{"formula": "Pbcn CaNb2O6(100) on Cmc21 Ge2ON2(110), fit 2", "xc": "r2SCAN+rVV10", "work of separation W_sep [J/m2]": 2.18, "shortest distance across the interface [Å]": 1.82, "interface dipole potential step ΔV [eV]": -4.26}
{"formula": "Cmcm CsCuO(110)/P63/mmc WSe2(0001) junction", "xc": "r2SCAN+rVV10", "work of separation W_sep [J/m2]": 0.253, "shortest distance across the interface [Å]": 3.70, "interface dipole potential step ΔV [eV]": -1.95}